Simulation summary

crystal  case  functional  remark  result
amorphous indium-gallium oxide (2:1 In:Ga)  In atom (bonded to 6 O; 3.08 Å from the defect) at interstitial H (charge -1; as a hydroxyl; nearest metals In at 2.4 Å, In at 2.5 Å, In at 2.6 Å, Ga at 2.8 Å and In at 3.1 Å)  r2SCAN  such values missed their lab check, which had only other elements; a learned potential made the glass; the structure isn't a minimum in HSE06; it may ionize in a larger cell; metals trap two of the electrons, and in HSE06 such forms are almost never as stable as charge +1  quadrupole coupling constant C_Q of ¹¹⁵In 235 MHz; quadrupolar asymmetry parameter η<sub>Q</sub> 0.26
T-phase (P42/nmc) ZrO<sub>2</sub> (110) film with 7 layers of metal ions and vacuum on both sides  indexing cell: 3.6 × 3.6 × 5.2 Å, adsorbates: none  r2SCAN+rVV10  this method missed its lab check; it may have no barrier to the lower form; only metastable  relative change in interlayer spacing from the bulk value for cation layers 1 and 2 (layer 1 at the surface, mean of the two faces) 2.7 %; relative change in interlayer spacing from the bulk value for cation layers 2 and 3 (layer 1 at the surface, mean of the two faces) 1.2 %; relative change in interlayer spacing from the bulk value for cation layers 3 and 4 (layer 1 at the surface, mean of the two faces) 0.6 %
amorphous In-Ga-Zn-O (In:Ga:Zn = 1:2:1)  O atom (bonded to 2 Ga and 1 Zn; 3.22 Å from the defect) at an O vacancy holding two H (charge +2; as one H on metal and a hydroxyl; the missing O was bonded to 1 Ga and 3 Zn; nearest metals Zn at 1.8 Å, Zn at 1.9 Å, Zn at 2.1 Å, Ga at 2.4 Å and In at 3.4 Å)  r2SCAN  not checked against measurements; a learned potential made the glass; without the cell's charged background, about 0.2 eV higher per unit of positive charge; with the core hole its sign may differ  initial-state contribution to the O 1s binding energy shift from the average over O atoms in the defect-free film 0.37 eV; initial-state O 1s core-level binding energy shift relative to the same atom in the defect-free structure 0.01 eV
a-HfO<sub>2</sub> (6.7 OH/nm²)  tetrakis(dimethylamido)hafnium adsorbed on a full inhibitor layer of iodoethane (bound by EtI → C2H5* + I*; 1.7 per nm²), lateral cell area: 1.19 nm²  rev-vdW-DF2//r2SCAN+rVV10  not checked against measurements; crowded by its periodic images; includes a rearrangement of the surface; one patch of a glass that a learned potential made  molecular adsorption energy (negative if bound) -0.64 eV
gas-phase reaction MoO2Cl2(C2H4) → MoO2Cl2 + C2H4  -  PBE0-D3(BJ)  a ligand is only loosely held  shortest Mo-C bond length to the leaving ligand in the reactant 3.518 Å; longest Mo-C contact to the leaving ligand before dissociation, in the reactant 3.622 Å; total Wiberg-Mayer bond order to the leaving ligand 0.04; Bader fragment charge of the leaving ligand before dissociation 0.02 e; D<sub>e</sub> (frozen fragment geometries) 20 kJ mol⁻¹
reduced-density amorphous InGaZnO<sub>4</sub> (ρ = 5.53 g cm⁻³)  O atom (bonded to 2 In and 1 Ga at 1.85 to 2.13 Å), melt-quench model no. 2, without defects  HSE06 on r2SCAN geometries  such values missed their lab check; a learned potential made the glass  oxygen-17 quadrupolar coupling C_Q 5.20 MHz
reaction SeCl<sub>2</sub>(g) + e⁻ → SeCl⁻(g) + Cl(g)  -  B2GP-PLYP-D3(BJ)//ωB97X-D3(BJ)  not checked against measurements  thermodynamic threshold energy at 0 K 0.02 eV
the reaction Ru(EtCp)* + O* → Ru* + cyclo[C(CH2CH3)(O)CHCHCHCH]* on Ru(0001)  -  harmonic transition-state theory on rev-vdW-DF2  this method missed its lab check on barriers; only an estimate, as no saddle converged  log10 of the forward reaction rate per site in s⁻¹ at unit coverages and 200 °C -11.2; log10 of the forward reaction rate per site in s⁻¹ at unit coverages and 300 °C -7.2; log10 of the forward reaction rate per site in s⁻¹ at unit coverages and 400 °C -4.3; lg(k<sub>rev</sub>/s⁻¹) at 300 °C, site-normalised, unit coverages 6.8
amorphous In-Ga-Zn-O (In:Ga:Zn = 2:1:1)  In atom (bonded to 5 O; 2.87 Å from the defect) at interstitial H (charge +1; as a hydroxyl; nearest metals Zn at 2.5 Å, In at 2.6 Å, In at 2.7 Å, In at 2.9 Å and In at 3.2 Å)  r2SCAN  not checked against measurements; a learned potential made the glass; without the cell's charged background, about 0.2 eV higher per unit of positive charge; with the core hole its sign may differ  initial-state contribution to the In 1s binding energy shift from the average over In atoms in the defect-free film -0.32 eV; initial-state In 1s core-level binding energy shift relative to the same atom in the defect-free structure 0.12 eV
intermediate in the aqueous cleavage of the Si-C bond of Si(OH)3-CH2CH2SiH3 (a cluster model of SiC or SiCO) by OH⁻  3 further explicit waters, etchant at 1 mol/L, associative path; at this point: adduct  B3LYP-D4/C-PCM  -  distance between the central Si and the leaving C 1.897 Å
hydroxylated α-cristobalite SiO<sub>2</sub>(101) (single silanols, 4.9 OH/nm²)  N atom (in Cl3H2MoN; bonded to 2 H and Mo) of the adsorbed product of the step O-MoCl4* + NH3 → O-MoCl3(NH2)* + HCl (earlier: MoCl5 binds at O-H and loses Cl as HCl), coverage 0.61 × 10¹⁴ cm⁻²  r2SCAN ΔSCF on r2SCAN+rVV10 geometries  not checked against measurements; the product may have lower forms  ΔE<sub>B</sub>(N 1s) relative to N bound to 3 H in NH<sub>3</sub>(g) -1.07 eV; N 1s initial-state shift vs. N bound to 3 H in NH<sub>3</sub>(g) 1.94 eV; screening term in ΔE<sub>B</sub>(N 1s) relative to N bound to 3 H in NH<sub>3</sub>(g) -3.01 eV
reaction CF<sub>3</sub>CN(g) + e⁻ → CF<sub>3</sub>C⁻(g) + N(g)  parent molecule: trifluoroacetonitrile  CCSD(T)//ωB97X-D3(BJ)  not checked against measurements  thermodynamic threshold energy at 0 K 6.64 eV